{"compound": "gaseous PtCl4", "system": "name: platinum tetrachloride", "method": "ωB97X-D3(BJ)", "Hirshfeld charge q(Pt) [e]": 0.49, "charge on each chlorine atom by Hirshfeld partitioning [e]": -0.12, "Hirshfeld spin density on Pt": 0.92, "unpaired spin population on each chlorine from Hirshfeld analysis": 0.27}
{"compound": "gaseous PtMe2(cod)⁻", "system": "doublet, anion of: (1,5-cyclooctadiene)dimethylplatinum", "method": "ωB97X-D3(BJ)", "remark": "more diffuse functions might bind the anion more; the ion is at best metastable", "Hirshfeld charge q(Pt) [e]": 0.34, "q_Hirshfeld per Me ligand [e]": -0.33, "Hirshfeld charge on the 1,5-cyclooctadiene ligand [e]": -0.69, "Hirshfeld spin density on Pt": 0.30, "Hirshfeld spin population per CH3 ligand": 0.05, "Hirshfeld spin population on the 1,5-cyclooctadiene ligand": 0.60}
{"compound": "gaseous Pt(CO)2(NH3)⁻", "system": "doublet, in loosely held pieces, anion of: amminedicarbonylplatinum", "method": "ωB97X-D3(BJ)", "Hirshfeld charge q(Pt) [e]": -0.24, "Hirshfeld spin density on Pt": 0.17}